DFT results

DFT (LDA) gives ordered Mg0.5Cd0.5 in No. 156 a density of electronic states g(E) within roughly 0.4 eV on either side of the Fermi level of 0.376 states/eV per atom.
PET-MAD-S 1.6 (machine-learned potential) gives the (100) surface of cobalt niobium oxide CoNbO4 in No. 12 (11.5 Å film) (remark: doubtful: the cells may differ in a second way, such as a distortion that only some of them made, so their differences needn't come from the stated change) a surface energy of 1.59 J/m2.
As measured, HfB2 (P6/mmm) has a shear modulus of 228 GPa and a Young's modulus of 480 GPa (hexagonal). DFT-r2SCAN gives hexagonal hafnium diboride a density of electronic states g(E) within roughly 0.4 eV on either side of the Fermi level of 0.086 states/eV per atom, a Hill shear modulus of 253.2 GPa, a Young's modulus E in the Hill approximation of 574.5 GPa, an elastic constant C11 of 626.0 GPa, an elastic constant C12 of 66.93 GPa and an elastic constant C13 of 128.5 GPa.
SevenNet-l3i5 (machine-learned potential) predicts that a sheet of ordered CrI0.5Br2.5 (remark: doubtful: the cell and its end members may not have kept one structure) has a mixing energy relative to isostructural CrI3 and CrBr3 sheets of 5.044 meV atom⁻¹.
DFT-PBEsol gives the (11-20) surface of RhCo in R-3m (3.9 Å film) a magnetization M of 1.25 μB/atom.
CHGNet 0.3.0 (machine-learned potential) predicts that the (001) surface of NbPS in No. 71 (6.0 Å film) has a surface energy of 1.05 J/m2.
DFT (LDA) gives a sheet of WSSe in No. 160 (3 layers) (remark: doubtful) a conduction band minimum below the vacuum level of 3.54 eV.
rev-vdW-DF2 predicts that a neutral vacancy on the Hf sublattice (V_{Hf}) (site 2 of 2) in ordered Hf0.5Ti0.5N in No. 10 (24-atom cell) has a density of electronic states g(E) within roughly 0.4 eV on either side of the Fermi level of 0.342 states/eV per atom.
DFT-PBEsol predicts that Au substituting for Ag (site 2 of 5) in Ag5CuSn2 in Pm (under +0.8% of biaxial strain in the (001) plane (on the ordered crystal's own axes), 5% Au) has a cell length a of 5.074 Å, a lattice parameter b of 4.722 Å, a cell parameter along the c axis of 5.867 Å, a mean dopant-site bond length (CN = 12) of 2.920 Å and a volume change per atom of -0.047 %.
DFT-PBEsol predicts that the (11-20) surface of silver subfluoride (Ag2F) in P-3m1 (5.9 Å film) has a density of electronic states g(E) within roughly 0.2 eV on either side of the Fermi level of 0.174 states/eV per atom.
DFT-r2SCAN predicts that the (100) surface of TaWN2 in Pmn21 (6.1 Å film) has a WF of 4.07 eV.
DFT-PBE predicts that a neutral Ta-on-P antisite defect (Ta_{P}) in tantalum diphosphide (TaP2) in No. 139 (27-atom cell, P-rich) has an E_f of 2.79 eV.
LDA+SOC predicts that ordered Sn0.5Ge0.5 in No. 216 (remark: doubtful: it includes the strain energy of another functional's geometry) has an enthalpy of formation of 0.03 eV/atom.
DFT-PBE predicts that Zr4H7O in No. 215 (remark: doubtful) has a density of electronic states g(E) within roughly 0.4 eV on either side of the Fermi level of 0.295 states/eV per atom.
DFT-PBE gives the (110) surface of alpha′-CoFe (12.1 Å film) a density of states at the Fermi level of 0.591 states/eV per atom, a spin polarization ratio near the Fermi energy of -43.81 % and a highest spin moment of any atom of 2.899 μB.
DFT-PBEsol gives the (11-20) surface of lanthanum iridium silver antimonide La2IrAgSb2 in No. 160 (4.7 Å film) a conduction band minimum below the vacuum level of 2.84 eV.
PBEsol+D3(BJ) predicts that the (0001) surface of beta-trigermanium tetranitride in No. 176 (7.8 Å film) (remark: doubtful: it includes the strain energy of another functional's geometry) has a surface energy of 2.35 J/m2.
BLYP predicts that the (11-20) surface of Ti4C3N in R-3m (6.0 Å film) (remark: doubtful: it includes the strain energy of another functional's geometry) has a surface energy of 3.00 J/m2.
DFT (LDA) gives PtSeTe in No. 156 a density of electronic states g(E) within roughly 0.4 eV on either side of the Fermi level of 0.330 states/eV per atom.
rev-vdW-DF2 gives neutral B in an interstitial position (B_{i}) in delta3-molybdenum mononitride (32-atom cell) a density of electronic states g(E) within roughly 0.4 eV on either side of the Fermi level of 0.418 states/eV per atom.
PBE+D3(BJ) predicts that ordered Sn0.5Ge0.5SSe in No. 6 has a volume of 22.3 Å^3/atom.
DFT-PBE gives the iridium palladium nickel silicide Ir3Pd2Ni3Si4 in No. 6 a crystal density of 11.35 g/cm³, an average nearest-neighbor distance ⟨dNN⟩ of 2.342 Å, a cell length a of 5.804 Å, a lattice parameter b of 3.784 Å, a cell parameter along the c axis of 7.184 Å and an interaxial angle β in the conventional cell of 91.07 deg.
DFT-r2SCAN predicts that the (001) surface of Cu3Al intermetallic in No. 59 (9.1 Å film) (remark: doubtful: it includes the strain energy of another functional's geometry) has a surface energy of 1.46 J/m2.
MACE-MPA-0 (machine-learned potential) gives SrZrAg2Ga2 intermetallic in No. 44 a volume of 21.9 Å^3/atom.
r2SCAN+rVV10 gives P substituting for O (site 1 of 4) in LaTaO4 in Cmc21 (6.25% P) a net spin magnetic moment per cell of 1 μB and a highest spin moment of any atom of 0.324 μB.
DFT-PBEsol gives the titanium nickel silicide TiNiSi4 in No. 123 a bulk modulus B0 of 149 GPa.
MACE-MPA-0 (machine-learned potential) gives Pb6SeSTe4 in No. 65 a volume of 33.3 Å^3/atom.
SevenNet-l3i5 (machine-learned potential) predicts that the (110) surface of Li3In in Fm-3m (4.7 Å film) has a surface energy of 0.44 J/m2.
PBE+D3(BJ) predicts that hafnium(IV) selenide (HfSe2) in No. 194 has a volume of 24.2 Å^3/atom.
DFT-PBE predicts that Ca substituting for Cs in CsCdF3 in R-3m (under +3% of biaxial strain in the (111) plane (on the ordered crystal's own axes), 1 in 8) (remark: doubtful) has a ΔE_sub of -0.30 eV.
EAM (force field) gives the (010) surface of AgAl3 intermetallic in No. 13 (11.5 Å film) a surface energy of 1.06 J/m2.
DFT-PBEsol gives the (010) surface of ordered PtS0.5Te0.5 in No. 11 (3.8 Å film) a WF of 4.82 eV.